r2SCAN+rVV10 run on Ge₂Sn₃ZnO₆ [P4mm], under 2 GPa finished: volumetric strain = -5.044 %
r2SCAN+D3(BJ) run on NbW₃S₃Se₅ [P3m1], under 1 GPa finished: volumetric strain = -1.995 %
HSE06 hybrid DFT run on Al₆Si₅ [R3̄c], under 10 GPa finished: volumetric strain = -9.369 %
DFT (PBEsol) run on Fe₃Sn₂ [R3̄m], under 4.5 GPa finished: volumetric strain = -3.619 %
r2SCAN meta-GGA run on Hf₂Nb₂WC₅ [R3m], under 3 GPa finished: volumetric strain = -0.983 %
HSE06 hybrid DFT run on CsScS2 [P63/mmc], at 0.5 GPa finished: volumetric strain = -0.989 %
r2SCAN+D3(BJ) run on C5H7N3O3 [P21/c], at 6 GPa finished: volumetric strain = -18.76 %
r2SCAN meta-GGA run on Ag4TeS5 [I4/m], at 5 GPa finished: volumetric strain = -5.672 %
DFT (PBEsol) run on V4IrNi3 [R-3m], at 4.5 GPa finished: volumetric strain = -1.852 %
r2SCAN meta-GGA run on V₃Mo₂Cr₄ [P3̄m1], under 10 GPa finished: volumetric strain = -3.606 %
r2SCAN+D3(BJ) run on C3H5AuClN [P21/m], at 2 GPa finished: volumetric strain = -11.03 %
HSE06+D3 run on CO2 [P42/mnm], at 1.5 GPa (remark: doubtful: two programs disagree under rVV10) finished: volumetric strain = -12.71 %
HSE06 hybrid DFT run on scheelite-type SrMoO₄, under 8 GPa finished: volumetric strain = -8.957 %
r2SCAN meta-GGA run on PbSi5Ge6 [P3m1], at 1.5 GPa finished: volumetric strain = -1.942 %
DFT (PBEsol) run on FeRhPdMn [I4̄m2], under 9 GPa finished: volumetric strain = -4.395 %
r2SCAN meta-GGA run on CuZrP2 [P4/nmm], at 6 GPa finished: volumetric strain = -3.833 %
r2SCAN meta-GGA run on FePt₃Ni₁₂ [P4/mmm], under 6 GPa finished: volumetric strain = -2.499 %
HSE06+D3 run on S [P3₂21], under 0.5 GPa finished: volumetric strain = -6.523 %
r2SCAN meta-GGA run on Ca6Mg2CN [P4/mmm], at 0.5 GPa finished: volumetric strain = -1.171 %
r2SCAN meta-GGA run on MnCo3Ga2 [P-3m1], at 1.5 GPa finished: volumetric strain = -0.807 %
HSE06 hybrid DFT run on CaSn₂S₃ [P3̄m1], under 4.5 GPa finished: volumetric strain = -6.471 %
r2SCAN meta-GGA run on Ta2TiSi2C5 [P3m1], at 15 GPa finished: volumetric strain = -6.341 %
DFT (PBEsol) run on SrFeAlSe₄ [P4/nbm], under 2 GPa finished: volumetric strain = -5.416 %
r2SCAN meta-GGA run on MoCo₂Ti [I4/mmm], under 2.5 GPa finished: volumetric strain = -1.063 %